Computed values

At the r2SCAN+rVV10 on r2SCAN geometries level, Al interstitial in a-Si4O5N2 (charge q = +1, E_F − E_VBM = E_g/2, mean of the per-cell minimum-energy sites) (remark: not checked against measurements; a learned potential made the glass) shows a solution energy relative to bulk Al of -0.14 eV and an incorporation energy relative to an isolated Al atom of -3.88 eV.
At the PBEsol on rescaled r2SCAN geometries level, vacancy-trapped oxygen in Zr in P6_3/mmc (O coordinated by 5 Zr, vacancy formation energy included, O from H2O releasing H2) (remark: not checked against measurements; a site further from the vacancy may bind it more) shows a heat of solution without zero-point correction of -0.93 eV and a dissolution energy with r2SCAN zero-point correction of -1.15 eV.